Simulation summary

compound  symmetry  system  method  remark  result
monoclinic In7AsSb6  Cm, monoclinic  Sn_In center (site 7 of 7), 1/21 substitution  HISS  -  DOS within ~0.4 eV of E_F 0.100 states/eV per atom
BeZn3S2Se2  R3m  (11-20) surface, 7.6 Å film  HSE03  -  CBM depth below vacuum 3.2 eV
cubic SrAuBi  F-43m, cubic  -  HSEsol  -  calculated bandgap 0.0 eV
Sb4Se3Te3  -  neutral Sb vacancy (site 2 of 4) in a sheet, 20-atom cell, from the pure elements  MACE-MPA-0 (machine-learned potential)  -  formation energy E_f 1.3 eV
monoclinic MgCdSSe  Pm, monoclinic  -  r²SCAN+SOC  -  calculated lowest direct band-gap energy E_dir 2.053 eV
perovskite CaPbO3  -  (100) surface, thickness t = 8.9 Å  DFT (PBEsol)  -  CBM depth below vacuum 5.5 eV
AlBNP  Pmc21  C substituting for N, 1 in 8  r2SCAN meta-GGA  -  lattice parameter a 3.203 Å; lattice parameter b 5.778 Å; unit-cell edge length c 5.031 Å; mean distance between the dopant and its 2 nearest neighbours 1.609 Å; relative change in volume per atom 0.550 %
monoclinic ordered Si0.5Ge0.25Sn0.25  P2/m, monoclinic  (100) surface, H-terminated 6.7 Å slab  HSE06 hybrid DFT  -  calculated bandgap 1.0 eV
NbTeSe  Cm  -  rVV10  -  heat of formation -0.6 eV/atom
tetragonal CeTiGe  P4/nmm, tetragonal  (100) surface, thickness t = 4.0 Å  DFT (PBEsol)  -  mean distance to the closest neighbouring atom 2.722 Å; z_max − z_min of the slab's atomic positions 2.276 Å; shortest nearest-neighbor distance 2.638 Å
tetragonal RhAu2Zn3  P4/mmm, tetragonal  -  HSE06 hybrid DFT  -  calculated bandgap 0.0 eV
delafossite AgAlO2  R-3m, rhombohedral  P_O center, 1/26 substitution  HSE06 hybrid DFT  doubtful: it includes the strain energy of another functional's geometry  substitutional energy 6.8 eV
thenardite-type Cd2SiO4  -  neutral Cd_Si center, cell size N_atoms = 28  r2SCAN meta-GGA  -  calculated widest gap in the density of states around E_F 1.501 eV; calculated energy of the lowest unoccupied state relative to the highest occupied state 0.051 eV
Ti3RhPt2  -  film with its surfaces parallel to the (110) planes, t_film ≈ 8 Å, surface ∥ parent {110}_tet, Pd replacing the outermost Pt  HSE06 hybrid DFT  doubtful  workfunction 4.0 eV
tetragonal WIr2In  P4/mmm, tetragonal  -  DFT (PBEsol)  -  DOS within ~0.2 eV of E_F 0.437 states/eV per atom; average Fermi velocity 6.987 10⁵ m/s; G_VRH 116.7 GPa; modulus of elasticity (Hill average) 303.7 GPa; elastic tensor component C11 495.1 GPa; elastic tensor component C12 119.4 GPa
orthorhombic Cu2HgSnS4  Pmn21, orthorhombic  As_S center (site 3 of 3), doped with 12.5% arsenic  r2SCAN meta-GGA  -  lattice parameter a 7.925 Å; lattice parameter b 6.740 Å; unit-cell edge length c 6.487 Å; mean distance between the dopant and its 4 nearest neighbours 2.448 Å; relative change in volume per atom 1.515 %